Computed values

Within PBEsol, SnGe2C2Si7 (space group Cm) is found to have a formation enthalpy of 0.25 eV atom⁻¹. monoclinic Al8P5Bi3 (space group Pm) was studied in PBEsol+D3(BJ) (remark: doubtful: it includes the strain energy of another functional's geometry), where its formation enthalpy equals -0.17 eV atom⁻¹. orthorhombic Co5SrP2 (space group Immm) was studied in PBEsol, where its formation enthalpy equals -0.48 eV atom⁻¹. Within r2SCAN, tetragonal Cu4Lu3YC4 (space group I-42m) is found to have a formation enthalpy of -0.32 eV atom⁻¹. orthorhombic Al2In3As3Sb2 (space group Imm2) was studied in mBEEF (remark: doubtful: it includes the strain energy of another functional's geometry), where its formation enthalpy equals -0.33 eV atom⁻¹. orthorhombic SnInZr (space group Cmcm) was studied in HSE06 (remark: doubtful: it includes the strain energy of another functional's geometry), where its formation enthalpy equals -0.43 eV atom⁻¹. Within HSE06, orthorhombic Ba3SiI2 (space group Fddd) is found to have a formation enthalpy of -1.32 eV atom⁻¹. monoclinic Ga2Si2O7 (space group C2/m) was studied in r²SCAN+D4, where its formation enthalpy equals -2.58 eV atom⁻¹. A sheet of Ga4Se3S (space group Pmc21) (1 layer) was studied in rVV10, where its formation enthalpy equals -0.54 eV atom⁻¹. Within MACE-MPA-0 (machine-learned potential), rhombohedral RhOsSrBaO6 (space group R3) is found to have a formation enthalpy of -1.81 eV atom⁻¹. Within r²SCAN+SOC, LaCuIn (space group P-62m) (remark: doubtful: it includes the strain energy of another functional's geometry) is found to have a formation enthalpy of -0.46 eV atom⁻¹. monoclinic Ga10AgLa2 (space group C2/m) was studied in PBEsol (remark: doubtful: it relaxed to a cell whose proportions differ from the given one's by over 8%), where its formation enthalpy equals -0.44 eV atom⁻¹. chalcopyrite ZnSnAs2 (space group I-42d) was studied in SOGGA11, where its formation enthalpy equals -0.13 eV atom⁻¹. When it is measured, the formation enthalpy is -58.6 kJ/mol. Within LDA, cubic SnNiSc (space group F-43m) is found to have a formation enthalpy of -0.67 eV atom⁻¹. trigonal NaGeBiTe3 (space group P3m1) was studied in OFR2 (remark: doubtful: it includes the strain energy of another functional's geometry), where its formation enthalpy equals -0.39 eV atom⁻¹. orthorhombic RbCsTe3 (space group Cmc21) was studied in LDA (remark: doubtful: it includes the strain energy of another functional's geometry), where its formation enthalpy equals -0.71 eV atom⁻¹. Within MS0, trigonal Ga2Pt2CaBa (space group P-3m1) (remark: doubtful: it includes the strain energy of another functional's geometry) is found to have a formation enthalpy of -0.83 eV atom⁻¹. Ba4Sr3Ca2 (space group C2/m) was studied in PBEsol, where its formation enthalpy equals 0.02 eV atom⁻¹. Within PET-OMat-S (machine-learned potential), TiVSnS6 (space group R3) (remark: doubtful: it includes the strain energy of another functional's geometry) is found to have a formation enthalpy of -0.74 eV atom⁻¹. VSnGe (space group P3212) was studied in HSE06, where its formation enthalpy equals -0.01 eV atom⁻¹. tetragonal ZnCu2Sr2O2S2 (space group I4/mmm) was studied in PBEsol, where its formation enthalpy equals -1.52 eV atom⁻¹. Within MS2, orthorhombic GaNb3C (space group Cmcm) (remark: doubtful: it includes the strain energy of another functional's geometry) is found to have a formation enthalpy of -0.57 eV atom⁻¹. Within r²SCAN+SOC, cubic Pd4Ru4Sb3As (space group P-43m) is found to have a formation enthalpy of -0.10 eV atom⁻¹. orthorhombic Sn2BaO3 (space group Pca21) was studied in SCAN (remark: doubtful: it includes the strain energy of another functional's geometry), where its formation enthalpy equals -1.97 eV atom⁻¹.